First-principles data

## CsAsH2 (Cm)
DFT-LDA results
lowest optical-branch frequency at the BZ center (negative for an imaginary mode): -204.0 1/cm

## TaNiSi (F-43m, No. 216), +2% biaxial strain in the (001) plane
r2SCAN meta-GGA results
lowest optical-branch frequency at the BZ center (negative for an imaginary mode): 222.0 1/cm
basal-plane resistivity due to electron-phonon scattering at 300 K: 72.23 micro-ohm cm
300 K lattice-scattering resistivity along c: 65.59 micro-ohm cm
EPC constant λ: 1.134
electronic mean free path at T = 300 K: 1.540 nm

## Pb3Sn3S4Se2 (P3m1, No. 156)
DFT-LDA results
lowest optical-branch frequency at the BZ center (negative for an imaginary mode): 30.72 1/cm

## BaSnS2 (Pm)
r2SCAN meta-GGA results
lowest optical-branch frequency at the BZ center (negative for an imaginary mode): 65.50 1/cm
orientation-averaged phonon thermal conductivity at 300 K: 2.303 W m-1 K-1
lattice thermal conductivity (κ_xx + κ_yy + κ_zz)/3 at 300 K with one isotope per element: 2.337 W m-1 K-1

## Li2Pb (Cmcm, No. 63)
r2SCAN meta-GGA results
lowest optical-branch frequency at the BZ center (negative for an imaginary mode): 27.60 1/cm

## Rh5Cu (P4/mmm), at 4 GPa
r2SCAN meta-GGA results
lowest optical-branch frequency at the BZ center (negative for an imaginary mode): 94.23 1/cm

## Ti4N2PAs (P-6m2, No. 187)
DFT (PBEsol) results
lowest optical-branch frequency at the BZ center (negative for an imaginary mode): 147.7 1/cm

## TaPd2 (Cmcm, No. 63), +1.6% biaxial strain in the (001) plane, other dimensions held
r2SCAN meta-GGA results
lowest optical-branch frequency at the BZ center (negative for an imaginary mode): 16.46 1/cm

## AlAs (aluminum arsenide) (P4_2/mnm, No. 136), -3.6% uniaxial strain along [110]
r2SCAN meta-GGA results
lowest optical-branch frequency at the BZ center (negative for an imaginary mode): 17.96 1/cm
orientation-averaged phonon thermal conductivity at 300 K: 30.57 W m-1 K-1
lattice thermal conductivity κ_⊥ (normal to c) at 300 K: 25.48 W m-1 K-1
κ_L,c(300 K): 40.75 W m-1 K-1
lattice thermal conductivity (κ_xx + κ_yy + κ_zz)/3 at 300 K with one isotope per element: 30.57 W m-1 K-1
measured: unstrained AlAs (F-43m): thermal conductivity 0.91 W/(cm K), thermal conductivity 0.8 W/(cm K), or 80 W/(m K) (300 K); unstrained AlAs (zincblende, F-43m): thermal conductivity 91 W/(m K) (298 K)

## CuAgB2S4 (I-4), +1.2% biaxial strain in the (100) plane
DFT (PBEsol) results
lowest optical-branch frequency at the BZ center (negative for an imaginary mode): 65.09 1/cm

## La2CrMoO8 (C2), +3% uniaxial strain along [001]
r2SCAN meta-GGA results
lowest optical-branch frequency at the BZ center (negative for an imaginary mode): 57.57 1/cm

## PdCo2Sn4 (R-3m, No. 166)
r2SCAN meta-GGA results
lowest optical-branch frequency at the BZ center (negative for an imaginary mode): 91.38 1/cm